* MnPtTe2 (P-3m1, trigonal), +1.5% strain along [11-20], no Poisson relaxation: PBE density of states within about 0.4 eV of the Fermi level 0.653 states/eV per atom, largest spin moment on one atom 3.647 μB, energy relative to the unstrained cell 1.401 meV/atom, uniaxial stress, positive in tension 1.338 GPa
* CdI2-type platinum diselenide, P = 0.5 GPa: r2SCAN density of states within about 0.2 eV of the Fermi level 0.195 states/eV per atom
* ordered W0.5Mo0.5Te2, two-dimensional crystal, isotropic in-plane strain of -2%: PBE0@PBE computed band gap 2.3 eV
* WMoS4, sheet, +1.5% biaxial strain in its plane: GFN1-xTB (tight binding) energy relative to the unstrained cell 5.089 meV/atom, mean in-plane stress, positive in tension 1.740 N/m
* Cd2MgO6Zn3 (C222, orthorhombic), sheared by +1.5% between the [100] and [010] axes: PBE energy relative to the unstrained cell 0.501 meV/atom, shear stress 0.781 GPa
* WCrN2 (P3m1): PBEsol (remark: doubtful) largest spin moment on one atom 1.331 μB
* Si5Sn (Cmc2_1, orthorhombic): LDA lowest optical phonon at the zone centre (negative if imaginary) 37.38 cm⁻¹
* O5PSb (Cc, monoclinic), cell parameters taken from AsPO5: PBE mean distance to the nearest neighbour 1.666 Å, mean distance from the Sb site to its 4 nearest neighbours 1.915 Å
* CrCuSeTe (P3m1, trigonal), +1.6% strain along [0001], no Poisson relaxation: PBEsol net magnetic moment 0.8 μB/atom
* Ba2O6SnTi (P4mm, tetragonal): rigid-ion Morse (force field) (remark: doubtful) volume 13 Å³/atom
* ordered CdSe0.4Te0.6 (Cm, monoclinic): SevenNet-0 (machine-learned potential) volume 34 Å³/atom
* F6HgMnRb2 (Fm-3m, cubic): PBEsol largest spin moment on one atom 4.173 μB
* LuGa2AlO6 (R3), R3 order with 46% unlike pairs: HSE06@PBE computed band gap 5.2 eV
* Co2NiPtSi4 (Pm, monoclinic), (001)-plane biaxial strain: -1.5%, cell clamped out of plane: r2SCAN density of states within about 0.2 eV of the Fermi level 0.219 states/eV per atom
* KLiNb2Se4 (P-3m1, trigonal), under uniaxial strain of +2% in the [11-20] direction: SevenNet-0 (machine-learned potential) energy relative to the unstrained cell 2.006 meV/atom, uniaxial stress, positive in tension 1.551 GPa
* divanadium hydride (C222, orthorhombic): PET-MAD-S 1.6 (machine-learned potential) formation energy -0.2 eV/atom